- gas-phase reaction of Mn(O2CH) with a free electron to produce Mn and the O2CH⁻ anion: ωB97M-V//ωB97X-D3(BJ) (remark: not checked against measurements) thermochemical onset at 0 K 0.13 eV
- gas-phase dissociative electron attachment e⁻ + AuMe(CNMe) → AuMe + CNMe⁻ (as loosely held pieces), CNMe: methyl isocyanide: r2SCAN-D4//ωB97X-D3(BJ) (remark: not checked against measurements) thermochemical onset at 0 K 2.08 eV
- O-loss channel forming PCl⁻ in DEA to gaseous POCl: B2GP-PLYP-D3(BJ)//ωB97X-D3(BJ) (remark: not checked against measurements) thermochemical onset at 0 K 5.36 eV
- e + CF2I → I + CF2+ + 2e (dissociative ionization, gas phase): B2GP-PLYP-D3(BJ)//ωB97X-D3(BJ) (remark: not checked against measurements) thermochemical onset at 0 K 12.07 eV
- gas-phase dissociative electron attachment e⁻ + InMe(OAc) → InMe⁻ + OAc: B2GP-PLYP-D3(BJ)//ωB97X-D3(BJ) (remark: not checked against measurements) thermochemical onset at 0 K 2.74 eV
- Cl⁻ + MoSCl3⁺ ion-pair channel of gas-phase MoSCl4 under electron impact: r2SCAN-D4//ωB97X-D3(BJ) (remark: not checked against measurements) thermochemical onset at 0 K 6.89 eV
- gas-phase dissociative electron attachment e⁻ + Cu(CNMe) → Cu + CNMe⁻ (as loosely held pieces), CNMe: methyl isocyanide: B2GP-PLYP-D3(BJ)//ωB97X-D3(BJ) (remark: not checked against measurements) thermochemical onset at 0 K 0.96 eV
- Ge(OAc)⁺ + OAc + 2e⁻ channel in electron ionization of gas-phase Ge(OAc)2: r2SCAN-D4//ωB97X-D3(BJ) (remark: not checked against measurements) thermochemical onset at 0 K 10.75 eV
- gas-phase electron-impact dissociative ionization RuH2F + e⁻ → RuH2⁺ (rearranged) + F + 2e⁻: ωB97M-V//ωB97X-D3(BJ) (remark: not checked against measurements; a species has a lower, rearranged form) thermochemical onset at 0 K 11.51 eV
- gas-phase dissociative electron attachment e⁻ + Ge(OEt)4 → Ge(OEt)3 + OEt⁻: B2GP-PLYP-D3(BJ)//ωB97X-D3(BJ) (remark: not checked against measurements) thermochemical onset at 0 K 2.36 eV
- F-loss channel forming CrOF2⁻ in DEA to gaseous CrOF3: r2SCAN-D4//ωB97X-D3(BJ) (remark: not checked against measurements; the double hybrid and the other functionals disagree) thermochemical onset at 0 K 2.06 eV
- the gas-phase dissociative electron attachment e⁻ + YCl2(NHMe) → YCl(NHMe)⁻ + Cl: ωB97M-V//ωB97X-D3(BJ) (remark: not checked against measurements) thermochemical onset at 0 K 4.36 eV
- the gas-phase dissociative ionization e⁻ + GaHFCl → GaHF⁺ + Cl + 2 e⁻: PBE0-D3(BJ)//ωB97X-D3(BJ) (remark: not checked against measurements) thermochemical onset at 0 K 12.26 eV
- gas-phase dissociative electron attachment e⁻ + GaMe2(NHtBu) → GaMe2⁻ + NHtBu: B2GP-PLYP-D3(BJ)//ωB97X-D3(BJ) (remark: not checked against measurements) thermochemical onset at 0 K 2.82 eV
- gas-phase dissociative electron attachment e⁻ + SnCl3(OiPr) → SnCl2(OiPr) + Cl⁻: r2SCAN-D4//ωB97X-D3(BJ) (remark: not checked against measurements) thermochemical onset at 0 K -0.08 eV
- gas-phase dissociative electron attachment e⁻ + ZnH(NHtBu) → ZnH + NHtBu⁻: r2SCAN-D4//ωB97X-D3(BJ) (remark: not checked against measurements) thermochemical onset at 0 K 2.54 eV
- gas-phase dissociative electron attachment e⁻ + AlCl(NHMe) → AlCl + NHMe⁻: PBE0-D3(BJ)//ωB97X-D3(BJ) (remark: not checked against measurements) thermochemical onset at 0 K 1.92 eV
- the gas-phase dissociative electron attachment e⁻ + MoO2Cl2(OH2) → MoO2Cl2⁻ + H2O: ωB97M-V//ωB97X-D3(BJ) (remark: not checked against measurements) thermochemical onset at 0 K -2.43 eV
- gas-phase ion-pair formation e⁻ + ZnCl(OtBu) → Zn(OtBu)⁺ + Cl⁻ + e⁻: r2SCAN-D4//ωB97X-D3(BJ) (remark: not checked against measurements) thermochemical onset at 0 K 8.91 eV
- gas-phase dissociative ionization e⁻ + TiF2(NMe2) → TiF2⁺ + NMe2 + 2 e⁻: ωB97M-V//ωB97X-D3(BJ) (remark: not checked against measurements; unsure, as CCSD(T) disagrees) thermochemical onset at 0 K 11.43 eV
- gas-phase dissociative ionization e⁻ + SbH2(tBu) → SbH2 + tBu⁺ + 2 e⁻: ωB97M-V//ωB97X-D3(BJ) (remark: not checked against measurements) thermochemical onset at 0 K 8.65 eV
- electron-impact ion-pair formation from gas-phase Rh(SiH3)(CO)2 producing Rh(CO)2⁻ and SiH3⁺: PBE0-D3(BJ)//ωB97X-D3(BJ) (remark: not checked against measurements) thermochemical onset at 0 K 8.99 eV
- fragmentation of a free CaH molecule into Ca⁺ + H⁻ by inelastic electron scattering: ωB97M-V//ωB97X-D3(BJ) (remark: not checked against measurements) thermochemical onset at 0 K 7.05 eV
- I-loss channel forming GeH⁻ in DEA to gaseous GeHI: ωB97M-V//ωB97X-D3(BJ) (remark: not checked against measurements) thermochemical onset at 0 K 1.64 eV
- H⁻ formation from gaseous CH2=NH by electron-induced ion-pair dissociation, leaving HCNH⁺, parent molecule: methanimine: B2GP-PLYP-D3(BJ)//ωB97X-D3(BJ) (remark: not checked against measurements) thermochemical onset at 0 K 10.47 eV
- the gas-phase ion-pair formation e⁻ + SnI3 → SnI2⁺ (rearranged) + I⁻ + e⁻: PBE0-D3(BJ)//ωB97X-D3(BJ) (remark: not checked against measurements) thermochemical onset at 0 K 6.81 eV
- gas-phase dissociative electron attachment e⁻ + Zn(OH)(hfac) → Zn(hfac) + OH⁻, hfac: hexafluoroacetylacetonato: r2SCAN-D4//ωB97X-D3(BJ) (remark: not checked against measurements) thermochemical onset at 0 K 2.37 eV
- TiBr + Br⁻ channel of DEA to gaseous TiBr2: PBE0-D3(BJ)//ωB97X-D3(BJ) (remark: not checked against measurements) thermochemical onset at 0 K 1.05 eV
- the gas-phase ion-pair formation e⁻ + NiHI → NiH⁺ + I⁻ + e⁻: CCSD(T)//ωB97X-D3(BJ) (remark: not checked against measurements) thermochemical onset at 0 K 7.79 eV
- H-loss channel forming SnBr2⁻ in DEA to gaseous SnHBr2: B2GP-PLYP-D3(BJ)//ωB97X-D3(BJ) (remark: not checked against measurements) thermochemical onset at 0 K -0.73 eV
- the gas-phase dissociative electron attachment e⁻ + Ir(MeCp)2 → Ir(MeCp) + MeCp⁻: B2GP-PLYP-D3(BJ)//ωB97X-D3(BJ) (remark: not checked against measurements) thermochemical onset at 0 K 3.32 eV
- the gas-phase dissociative ionization e⁻ + Zr(OtBu)3 → Zr(OtBu)2⁺ + OtBu + 2 e⁻: PBE0-D3(BJ)//ωB97X-D3(BJ) (remark: not checked against measurements) thermochemical onset at 0 K 10.56 eV